## alpha-Al2O3 (R-3c), interstitial Li
HSE06 + a hydrogenic model with r2SCAN's band mass results
remark: a lower state may be missing; the host's gap may be too narrow; this method missed its lab check
ε(0/+) − Ev: 8.06 eV
Ec − ε(0/+): 0.05 eV

## the aqueous cleavage of the Si-C bond of Si(OH)3-CH3 (a cluster model of a low-k organosilicate) by NH2O⁻, 3 further explicit waters, etchant at 1 mol/L, associative path
LC-ωPBE-D3(BJ)/SMD//B3LYP-D4 results
remark: this method missed its lab check; B3LYP-D4 and ωB97M-V disagree, so the saddle may be misplaced
Gibbs free energy of activation ΔG‡ at 25 °C for the greatest climb from the reactants or any previously reached minimum: 145.6 kJ mol⁻¹
per-bond log10 TST rate (rate in s⁻¹) for 1 M etchant at T = 25 °C: -12.7